NbMo₂Re (F4̄3m) by r2SCAN meta-GGA -> E_surf for the lowest-energy termination of the most easily formed face 3.01 J m⁻², work function of the most stable termination of the lowest-energy surface 4.59 eV
Sc4Ni2Hg5 (P2/m) by r2SCAN meta-GGA -> E_surf for the lowest-energy termination of the most easily formed face 0.58 J m⁻², work function of the most stable termination of the lowest-energy surface 4.23 eV
ScPd₅Te (P4/mmm) by r2SCAN meta-GGA -> E_surf for the lowest-energy termination of the most easily formed face 0.14 J m⁻², work function of the most stable termination of the lowest-energy surface 4.57 eV
η-Ti₃Cu₃O by r2SCAN meta-GGA -> E_surf for the lowest-energy termination of the most easily formed face 1.74 J m⁻², work function of the most stable termination of the lowest-energy surface 3.47 eV
HfSn (P213) by r2SCAN+rVV10 -> E_surf for the lowest-energy termination of the most easily formed face 0.83 J m⁻², work function of the most stable termination of the lowest-energy surface 4.60 eV
Ni₆PtSb (Fm3̄m) by r2SCAN meta-GGA -> E_surf for the lowest-energy termination of the most easily formed face 1.09 J m⁻², work function of the most stable termination of the lowest-energy surface 4.75 eV
LaSnBi (P4/nmm) by r2SCAN meta-GGA -> E_surf for the lowest-energy termination of the most easily formed face 0.37 J m⁻², work function of the most stable termination of the lowest-energy surface 4.93 eV
D03 Fe₃Co (Fm3̄m) by r2SCAN meta-GGA -> E_surf for the lowest-energy termination of the most easily formed face 2.60 J m⁻², work function of the most stable termination of the lowest-energy surface 4.89 eV